First-principles data

Crystal; Case; Theory; Remark; Conduction valley energy at k = 0.21·Z (from Γ) relative to the CBM in the undoped host [eV]; Shift on doping of the conduction valley located 0.21 of the way from Γ to Z relative to the conduction band minimum [eV]; Energy of the R conduction valley above the CBM, undoped host [eV]; Δ(ER − E_CBM) of the conduction valley at R on doping [eV]
InAlP2, P-4m2 phase, with 3.12% of P replaced by Si (6.8 × 10^20 cm^-3); ordered alloy, periodically repeated neutral dopants, lattice constants fixed at the undoped r2SCAN values, no SOC; HSE06 on r2SCAN geometries; not checked against measurements; 0.135; 0.007; 0.323; 0.004
InAlP2:Sn (P-4m2, [Sn] = 6.8×10²⁰ cm⁻³, 6.25% of Al sites); ordered alloy, periodically repeated neutral dopants, lattice constants fixed at the undoped r2SCAN values, no SOC; TASK on r2SCAN geometries; not checked against measurements; 0.108; -0.026; 0.103; 0.023
InAlP2(P-4m2):Te_P 6.25%, 1.4×10²¹ cm⁻³; ordered alloy, periodically repeated neutral dopants, lattice constants fixed at the undoped r2SCAN values, no SOC; DFT (r2SCAN); not checked against measurements; 0.133; 0.051; 0.264; 0.055